Computed values

Formula  Symmetry  System  lab value  Theory  Result
3R-WS2  R3m  -  -  r2SCAN+D4  four-phonon scattering rate of heat-carrying phonons normalized to their total rate at 300 K (Boltzmann equation, r2SCAN functional) 5.6 %; Λ<sub>50</sub> at 300 K (phonon BTE, r2SCAN) 334.3 nm; average LTC at 300 K excluding isotope scattering, from r2SCAN Boltzmann transport calculations 178.26 W m⁻¹ K⁻¹
chromium(III) oxide (Cr<sub>2</sub>O<sub>3</sub>)  Immm  -  Cr2O3 (R-3c): density 5.18 g/cm³  r2SCAN+U  density 4.93 g/cm^3; energy relative to competing phases 64 meV/atom
Fe1 Ni1 P6  C2/m  -  -  DFT-r2SCAN  bulk modulus K 150 GPa
Co3 Cu1 O6(13-3)  C2/m  -  -  DFT-r2SCAN  specific surface energy 0.9 J m-2
Ge4 Sc9 Si12 W11  Pm  -  -  DFT-r2SCAN  magnetic moment 0.0 Bohr magnetons per atom
Cu3 Mg2 Zn1  R-3m  -  -  DFT-r2SCAN  magnetic moment 0.0 Bohr magnetons per atom
Cs3 Sb2 Tl1(10-1)  C2/m  -  -  DFT-r2SCAN  specific surface energy 0.1 J m-2
Ru1 Sc2 Sn1  Fm-3m  -  -  DFT-r2SCAN  magnetic moment 0.0 Bohr magnetons per atom
Bi1 F4 Sr3(201)  P4/mmm  -  -  DFT-r2SCAN  specific surface energy 0.6 J m-2
Li2TaNbO6  R3  (01-12) surface  -  DFT-r2SCAN  specific surface energy 1.0 J m-2
Ag3 Mg4  I4/mmm  -  -  DFT-r2SCAN  shear modulus 31 GPa; Young's modulus E 80 GPa
Br1 Cl1 Cs1 In1 O4 W1  Cmce  -  -  Boltzmann equation in r2SCAN  proportion of κ<sub>L</sub> due to wave-like phonon tunnelling at 300 K (Boltzmann equation, r2SCAN) 33.56 %; anisotropy factor κ<sub>lat</sub>(max)/κ<sub>lat</sub>(min) at T = 300 K from the BTE with the r2SCAN meta-GGA 2.95; smallest principal value of the lattice thermal conductivity tensor at 300 K from the Boltzmann transport equation with r²SCAN 0.30 W m⁻¹ K⁻¹; ⟨Γ/ω⟩ (phonon BTE, r2SCAN, 300 K) 6.46 %; avg. lattice thermal conductivity (LTC) at 300 K with the r2SCAN meta-GGA 0.68 W m⁻¹ K⁻¹